First-principles data

Y3Te2Se (space group I4/mmm), (110) surface, 11.8 Å film by HSE06 hybrid DFT => calculated band gap 0.00 eV
rhombohedral MgZr₃Rh₄ (space group No. 166), (112̄0)-oriented surface, film 11.4 angstroms in thickness by HSE03 => calculated band gap 0.00 eV
monoclinic GaSnBi (space group No. 8) by HSE12s => calculated band gap 0.00 eV
orthorhombic CaCu₂O₃ (space group No. 59), (100)-oriented surface, film 6.1 angstroms in thickness by PBEsol+DMFT => calculated band gap 1.88 eV
MnAu5In (space group P4/mmm) by r2SCAN meta-GGA => calculated band gap 0.00 eV
tetragonal MgVRu₂ (space group No. 123), (110)-oriented surface, film 6.3 angstroms in thickness by HSE06 hybrid DFT => calculated band gap 0.00 eV
monoclinic CuAgBiF₈ (space group No. 8) by optB88-vdW => calculated band gap 0.00 eV
rhombohedral NaLi₂Rh₃S₆ (space group No. 148) by rev-vdW-DF2 => calculated band gap 0.88 eV
tetragonal CaRh₂Si₂ (space group No. 139) by DFT (PBEsol) => calculated band gap 0.00 eV
monoclinic CaLaCuTe₃ (space group No. 11) by r2SCAN+rVV10 => calculated band gap 0.62 eV
Hf12IrPt3 (space group Fm-3) by r2SCAN-L => calculated band gap 0.00 eV
VWAsP (space group Pmn21), (100) surface, 9.8 Å film by DFT (PBEsol) => calculated band gap 0.00 eV
Mn3C (space group Pnma) by r2SCAN meta-GGA => calculated band gap 0.00 eV
Rh2PdSi2 (space group P4/mbm) by HISS => calculated band gap 0.00 eV
rhombohedral Ta₅W₂ (space group No. 166), (0001)-oriented surface, film 19.5 angstroms in thickness by HISS => calculated band gap 0.00 eV
orthorhombic La₂Cu₂O₅ (space group No. 55), (010)-oriented surface, film 10.4 angstroms in thickness by DFT (PBEsol) => calculated band gap 0.00 eV